Computed values

Task: estimate the ωB97M-V//ωB97X-D3(BJ) result for the unimolecular decomposition Ni(CO)(PF₃)⁻ → CO + Ni(PF₃)⁻ in vacuum (remark: not checked against measurements; the double hybrid and the other functionals disagree).
Answer: D(0 K) 1.65 eV

Q: What does ωB97X-D3(BJ) give for the transition state of the gas-phase ligand exchange SiH2Cl2 + SiH2Cl2 → SiHCl3 + SiH3Cl (singlet pathway)?
A: The length of the forming Si–H bond is 1.63 Å and the Mayer bond order of the forming Si-H bond is 0.42.

Task: estimate the r²SCAN result for indium(III) phosphide (#216) ([111] tensile test at a constant confining pressure of 4 GPa, other stresses relaxed, stress and strain measured from the hydrostatically compressed state).
Answer: transverse strain ε⊥ orthogonal to [11̄0] and the load under an applied tensile strain of 1% -0.3 %, transverse strain ε⊥ orthogonal to [11̄0] and the load under an applied tensile strain of 2.5% -0.7 %, transverse strain ε⊥ orthogonal to [11̄0] and the load under an applied tensile strain of 5% -1.3 %, transverse strain ε⊥ orthogonal to [11̄0] and the load under an applied tensile strain of 7.5% -1.8 %, transverse strain ε⊥ orthogonal to [11̄0] and the load under an applied tensile strain of 10% -2.2 % and transverse strain ε⊥ orthogonal to [11̄0] and the load under an applied tensile strain of 12.5% -2.6 %

Task: estimate the HSE06 ΔSCF on r2SCAN geometries result for an O atom (neighbours Zn at 1.82 Å (which has 3 O), In at 2.10 Å (5 O), In at 2.23 Å (5 O); 3.91 Å from the defect) at an O vacancy (charge 0; the missing O was bonded to 3 In and 1 Ga; nearest metals In at 2.0 Å, Ga at 2.0 Å, In at 2.2 Å, In at 2.5 Å and Zn at 3.5 Å) in reduced-density amorphous InGaZnO₄ (ρ = 4.75 g cm⁻³) (remark: not checked against measurements; a learned potential made the glass).
Answer: ΔEB(O 1s) with respect to the pristine-film O average -1.06 eV

Q: What does HSE06-D3(BJ)//r2SCAN+rVV10 give for the reaction O-H* + HfI4 → O-HfI3* + HI at a full inhibitor layer of trimethoxy(propyl)silane (bound by Si(nPr)(OMe)3 + H* → SiC5H13O2* + CH4O; 2.5 per nm²), less one molecule per cell, on a-HfO₂ with an OH site density of 6.7 sites/nm² (A = 1.19 nm² per cell) (remark: not checked against measurements; from a constrained structure, not a true saddle; one patch of a glass that a learned potential made; the constraint may raise the top; the true top may be higher)?
A: The transition-state energy referenced to the reactants at infinite separation is -0.58 eV, the ETS − EIS, with the adsorbed state as initial state (IS) is 1.29 eV and the inhibitor-induced shift in transition-state energy (inhibited minus uninhibited surface, each at its best site) is 2.03 eV.

Task: estimate the r2SCAN+rVV10 + harmonic transition-state theory result for a regular Al-Sn bond near the interface of amorphous Al2O3 on SnO(001) (0.7 Å into the SnO from interface 1, total charge 0, reaction: Al-Sn + H2O → Al-OH + H-Sn) (remark: one path at one site in one model; an end point may not be fully relaxed; only H's modes are counted; no tunnelling; not checked against measurements).
Answer: reverse H/D kinetic isotope effect at 125 °C 1.9 and reverse H/D kinetic isotope effect at 400 °C 1.6

Q: What does RPBE on r2SCAN+rVV10 geometries give for one Rh atom on free-standing monolayer 1H-MoS2 with three empty S columns about one ring (remark: the same calculation in r2SCAN+rVV10 missed its lab check)?
A: The adsorption energy at the most stable site, relative to the isolated atom (positive = bound) is 4.92 eV, the transition-state energy relative to the isolated atom, for passage through the sheet is -3.63 eV, the energy at the most stable site relative to an adatom on the pristine sheet is -2.57 eV and the energy difference between the penetration transition state and an adatom on the pristine sheet, positive if the transition state is higher is -1.28 eV.

Task: estimate the HSE06 + one-dimensional multiphonon theory result for carbon at an interstitial site in wurtzite aluminum nitride (#186) (spin magnetic moments of 1 and 0 μB in charge states -1 and -2, respectively, metastable in charge state -1) (remark: such values missed their lab check badly, and real capture can be far faster).
Answer: electron capture cross-section σn at 300 K via direct multiphonon emission, defect charge q = -1 before capture 8.7e-22 cm², electron capture cross-section σn at 150 K via direct multiphonon emission, defect charge q = -1 before capture 2e-22 cm², electron capture cross-section σn at 450 K via direct multiphonon emission, defect charge q = -1 before capture 1.7e-21 cm², electron capture coefficient Cn at 300 K by direct multiphonon capture, initial charge state -1 1.9e-14 cm³/s and Ea of the electron capture cross section around 300 K, defect initially in charge state -1 0.05 eV

Task: estimate the ωB97X-D3(BJ) result for the reactant complex of the gas-phase reaction Hf(CH3O)3Cp + SiH3OH → Hf(OSiH3)(CH3O)3 + CpH (singlet; second reactant: a molecular model of a lone silanol, in its smallest model; surface modeled: silica).
Answer: H-C bond distance (bond that forms during the reaction) 3.49 Å and H-C MBO (bond formed on reaction) 0.00

Q: What does HSE06 + Boltzmann transport with a constant mean free path give for Co2 Si2 Zr1 (#139) (r2SCAN-relaxed structure) (remark: the same calculation in r2SCAN missed its lab check)?
A: The apparent carrier density 1/(e·abs(⟨RH⟩)) at 295 K is 27.1 ×10²² cm⁻³ and the Hall mobility at 295 K divided by the mean free path in nm is 0.167 cm²/(V s).

Q: What does RPBE on r2SCAN geometries give for the intrinsic (111) stacking fault in a random A1-type Cu₀.₆₆₇Zn₀.₃₃₃ solid solution (in the absence of segregation) (remark: the same calculation in r2SCAN missed its lab check)?
A: The fault energy is 1.7 mJ/m².

Task: estimate the r2SCAN+rVV10 result for one triplet O2 molecule in low-density amorphous SiO₂ (transition state with a closest contact of 3.04 Å between two O atoms, at the bottleneck of one cell, centered 3.41 Å from the nearest atom of the glass before insertion) (remark: the glass is a bond-switching model; the search can miss sites where the gas takes an electron or reacts; the top is approximate, as no saddle converged).
Answer: net charge of the molecule from Bader analysis 0.00 e, fraction of the free-molecule spin retained on the molecule 1, intramolecular bond distance 1.224 Å, maximum host-atom displacement 0.03 Å and strain energy E_strain of the host glass 0.00 eV

Q: What does HISS give for N on O's site in amorphous In-Ga-Zn oxide (In:Ga:Zn = 2:1:2) (at an O site originally bonded to Zn at 2.01 Å, In at 2.08 Å, In at 2.19 Å, In at 2.24 Å) (remark: a learned potential made the glass; not checked against measurements, and a related check on crystals missed; one site in one model)?
A: The reaction energy Er for occupying the vacant O site from ½N₂ (charge state going from 0 to -1, electron chemical potential at the CBM, negative if downhill) is -0.22 eV and the reaction energy Er for occupying the vacant O site from ½N₂ (charge state going from +2 to -1, electron chemical potential at the CBM, negative if downhill) is -2.19 eV.

Task: estimate the ωB97M-V//ωB97X-D3(BJ) result for the gas-phase dissociative ionization e⁻ + AlMe(acac) → Al(acac) + CH3⁺ + 2 e⁻ (acac: acetylacetonato) (remark: not checked against measurements).
Answer: 0 K thermochemical threshold energy 11.50 eV

Q: What does r2SCAN on r2SCAN+rVV10 geometries give for reacted O3 (split into OH (with H from the slab, on Si) and HO2 (with H from the slab, on Si)) on Si-face 4H-SiC(0001) with 1 ML of H in on-top sites (adsorption density 1.02 nm⁻²) (remark: other products may be lower)?
A: The vacuum-level shift upon adsorption (vs. the adsorbate-free surface) is -0.10 eV.

Q: What does RPBE//r2SCAN+rVV10 give for Si(110), H-capped at every top Si atom, with Cl in place of 0.8 H per nm² (surface area of 1.25 nm² per cell) (remark: r2SCAN+rVV10 missed its lab check on level shifts)?
A: The vacuum level shift relative to the unmodified surface, referenced to the electrostatic potential deep in the slab is 0.16 eV.

Q: What does rev-vdW-DF2 give for Cp-covered Al/Rh-terminated RhAl(110) (in-plane cell area 1.01 nm²) (remark: a forced packing, past saturation)?
A: The surface work function at 5.9 adsorbates/nm² is 4.27 eV and the mean Bader charge per adsorbate at 5.9 per nm² is -0.39 e.

Task: estimate the transition-state theory on r2SCAN+rVV10 result for the reaction N-H* + MoOF4 → N-MoOF3* + HF on amorphous Si₃N₄ surface with 4.3 NH₂ nm⁻² and 4.3 NH nm⁻² (supercell area 1.16 nm², p_gas = 10 Pa) (remark: not checked against measurements; its edge-sharing tetrahedra may be unusually reactive; one patch of a glass that a learned potential made; the slab has a lower form; with estimated vibrations).
Answer: Ea for desorption of the gaseous product (Arrhenius, 250 °C) 0.47 eV, log10 of the product desorption prefactor in s⁻¹ (250 °C) 14.3 and decadic logarithm of the rate constant for release of the gaseous product from the surface in s⁻¹ at 250 °C 9.8

Task: estimate the LDA result for La-doped polar orthorhombic Hf₀.₅Zr₀.₅O₂ (Pca2₁) with La on 12.5% of cation sites and charge-compensating vacancies on 3.12% of O sites (mechanically free, single Hf₁₄Zr₁₄La₄O₆₂ SQS, monodomain, long axis as 1, polarization as 3, sign of P taken from the fluorite reference) (remark: not checked against measurements).
Answer: elastic stiffness constant C11 330 GPa, elastic stiffness constant C22 356 GPa, elastic stiffness constant C33 378 GPa, elastic stiffness constant C23 139 GPa, elastic stiffness constant C13 132 GPa and elastic stiffness constant C12 137 GPa

Q: What does LAK on r2SCAN geometries give for an O atom (bonded to 2 In and 2 Ga; 3.69 Å from the defect) at interstitial H (charge -1; as a hydroxyl; nearest metals In at 2.4 Å, In at 2.7 Å, In at 2.7 Å, In at 2.8 Å and In at 3.0 Å) in amorphous indium-gallium oxide (1:2 In:Ga) (remark: such values missed their lab check; a learned potential made the glass; it may ionize in a larger cell; metals trap two of the electrons, and in HSE06 such forms are almost never as stable as charge +1; includes a lasting rearrangement of the glass)?
A: The ¹⁷O QCC (C_Q) is 4.07 MHz.

Q: What does PBE0-D3(BJ)//ωB97X-D3(BJ) give for the gas-phase dissociation triaz → (CH3)2CHNN + NiPr (parent molecule: the neutral radical of the 1,3-diisopropyltriazenido ligand) (remark: not checked against measurements)?
A: The bond cleavage energy at 0 K is 1.85 eV.

Task: estimate the ωB97M-V//ωB97X-D3(BJ) result for the gas-phase dissociative ionization e⁻ + HfMeCl2 → HfMeCl⁺ + Cl + 2 e⁻ (remark: not checked against measurements).
Answer: 0 K thermochemical threshold energy 12.21 eV

Task: estimate the r2SCAN with HSE06 band edges result for zinc at an interstitial site in ordered Sc₀.₁₂₅Al₀.₈₇₅N (#8) (ordered alloy) (remark: a lower state may be missing; not converged with the cell's size; a charge may not be stable; the host's gap may be too narrow).
Answer: (0/-) level relative to the valence band maximum 5.19 eV and (0/-) level's depth below the conduction band minimum 0.15 eV

Q: What does r2SCAN+rVV10 give for rock salt-type AlN:Zn,W (6.25% Zn, 2.08% W, relative to all cations) (fully relaxed, single Al₄₄Zn₃WN₄₈ SQS) (remark: this method missed its lab check)?
A: The E − Ewz is 308.9 meV per formula unit.